Simulation summary

At the one-shot HSE06 on r2SCAN+rVV10 orbitals and geometries level, a freestanding HfO2 membrane with (101) faces and 8 cation layers, derived from the polar oIII polymorph (Pca2_1) (polar axis c, in-plane lattice relaxed, with areas as cut, with 1 × (OH⁻ added on the positive face and H⁺ added on the negative face) per 36 Å² cell) (remark: not checked against measurements) shows a surface formation energy (mean of both faces, relative to the crystal and free H2O at 0 K) of 1.17 J/m², a relative energy (references: bulk monoclinic P21/c and free H2O, 0 K) of 404.5 meV per cation and an E_rel of the parent crystal (reference: bulk monoclinic P21/c) of 71.9 meV per cation. According to HSE06 on r2SCAN+rVV10 geometries, an isolated slab with 8 metal-atom layers built from bulk P21/c ZrO2 in the (-101) orientation (no adsorbates) (remark: not checked against measurements) has a surface formation energy (mean of both faces) of 1.37 J/m², an energy measured from that of the bulk P21/c monoclinic structure of 377.2 meV per cation and an abs(E_vac(top face) − E_vac(bottom face)) of 0.00 eV. According to r2SCAN on r2SCAN+rVV10 geometries, a free-standing (112) film of 6 cation layers cut from anatase (I41/amd) TiO2 (with 1 NH3 taken up on each face per 29 Å² cell) (remark: not checked against measurements) has a surface formation energy (mean of both faces, relative to the crystal and free NH3 at 0 K) of 0.29 J/m² and an adsorption energy per NH3 relative to the bare film (negative if favorable) of -1.271 eV. According to r2SCAN+rVV10 on rescaled PBEsol geometries, the (401) surface plane of iridium [Fm-3m] (vicinal to (100), no surface reconstruction) (remark: not checked against measurements) has a surface formation energy of 3.69 J/m². According to r2SCAN+rVV10 on rescaled PBEsol geometries, the (221) surface plane of cobalt disilicide (CaF₂ structure, non-reconstructed, cut off-axis from (111), complete Si–Co–Si sandwich atop each terrace, step-edge termination of minimum PBEsol energy midway between the Si-rich and Co-rich limits, fewest neighbors on Co (6), no excess of either element) (remark: not checked against measurements) has a surface formation energy of 2.14 J/m². According to r2SCAN+rVV10, a free-standing (10-10) film of 2 cation layers cut from hexagonal (P-3m1) La2O3 (indexed with a = 3.9 Å, b = 3.9 Å, c = 6.1 Å, no adsorbates) (remark: not checked against measurements; it may have no barrier to the lower form; only metastable) has a surface formation energy (mean of both faces) of 1.57 J/m², an energy relative to the bulk hexagonal (P-3m1) phase of 1166.3 meV per cation, an excess energy over the most stable geometry identified for the same slab of 363 meV per cation and an abs(E_vac(top face) − E_vac(bottom face)) of 0.00 eV. At the PBEsol on r2SCAN+rVV10 geometries level, a freestanding Hf0.5Zr0.5O2 membrane with (001) faces and 2 cation layers, derived from the polar oIII polymorph (Pca2_1) (c as the polar axis, Hf layers alternating with Zr layers, 26 Å² surface cell with 2 H2O added to each side and 1 H⁺ removed from the positive side and placed on the negative side) (remark: not checked against measurements) shows a surface formation energy (mean of both faces, relative to the crystal and free H2O at 0 K) of -0.26 J/m², a relative energy (references: bulk monoclinic P21/c and free H2O, 0 K) of -160.4 meV per cation and an E_rel of the parent crystal (reference: bulk monoclinic P21/c) of 55.8 meV per cation. According to rev-vdW-DF2, the (211) surface of Pt2Si [I4/mmm] (outer planes as cut: Pt/Pt/Si/Pt at depths of 0.0/0.8/1.3/1.7 Å, axes: 4.0 × 4.0 × 6.0 Å) (remark: not checked against measurements) has a surface formation energy (at mid-range chemical potentials) of 2.04 J/m², a surface formation energy (Si-poor limit) of 1.83 J/m² and a surface formation energy (Si-rich limit) of 2.25 J/m². At the DFT-PBEsol level, the (10-12) surface of Ru [P63/mmc] (unreconstructed, terrace ending in a close pair of planes, vicinal to (10-11), second lowest-energy edge termination in PBEsol, whose least coordinated atom is Ru with 7 neighbours) (remark: not checked against measurements) shows a surface formation energy of 3.62 J/m². At the RPBE//rev-vdW-DF2 level, the (001) surface of NbAl3 [I4/mmm] (outer planes as cut: AlNb/Al2/AlNb/Al2 at depths of 0.0/2.2/4.3/6.5 Å, axes: 3.8 × 3.8 × 8.6 Å) (remark: not checked against measurements) shows a surface formation energy (at mid-range chemical potentials) of 2.13 J/m². At the PBEsol on r2SCAN+rVV10 geometries level, an unsupported (010) thin film of β-phase (C2/m) Ga2O3 with a thickness of 10 cation layers (indexing cell 12.2 Å × 3.0 Å × 5.8 Å, H2O uptake of 10 per 69 Å² per side) (remark: the same calculation in r2SCAN+rVV10 missed its lab check) shows a surface formation energy (mean of both faces, relative to the crystal and free H2O at 0 K) of -1.08 J/m² and an adsorption energy per H2O relative to the bare film (negative if favorable) of -1.053 eV. According to rev-vdW-DF2, the (0001) surface plane of Ni2Al3 [P-3m1] (outer planes as cut: Al/Al/Ni/Al at depths of 0.0/1.4/2.5/3.2 Å, axes: 4.0 × 4.0 × 4.9 Å) (remark: not checked against measurements) has a surface formation energy (at mid-range chemical potentials) of 2.27 J/m², a surface formation energy (Al-poor limit) of 2.51 J/m² and a surface formation energy (Al-rich limit) of 2.02 J/m².